When NaZn2Ge2 (space group #139) (+2% uniaxial strain along [001]) is calculated with DFT (PBEsol), the lowest optical phonon at the zone centre (negative if imaginary) is 55.54 cm⁻¹.
We ran PET-MAD-S 1.6+D3(BJ) (machine-learned potential) on anatase-type ZrO2 (space group I41/amd) (-3% biaxial strain in the (110) plane) and found that its energy relative to the unstrained cell is 12.39 meV/atom and its mean in-plane stress, positive in tension is -4.717 GPa.
We ran PET-OMat-S (machine-learned potential) on YMnGa (space group #129) and found that its lowest optical phonon at the zone centre (negative if imaginary) is 100.8 cm⁻¹.
When Pb2ZrHfO6 (space group P4/mmm) is calculated with WC, the calculated smallest direct gap is 2.300 eV.
We ran PET-OMAD-S (machine-learned potential) on ordered Sn0.0625Si0.4375Ge0.5 (space group #115) (remark: without LO-TO splitting) and found that its highest zone-center phonon is 396 cm⁻¹.
We ran r2SCAN meta-GGA on BeS (space group P42/mnm) and found that its calculated smallest direct gap is 4.391 eV.
We ran DFT (PBE) on a 2D slab of InSe (-0.75% biaxial strain in its plane) and found that its calculated band gap is 1.6 eV.
We ran PBE+D3(BJ) on beta-Sb2Te3 (space group C2/m) (at 4 GPa) and found that its longest distance from Sb to its first shell of neighbours is 3.165 Å and its change in volume is -9.202 %.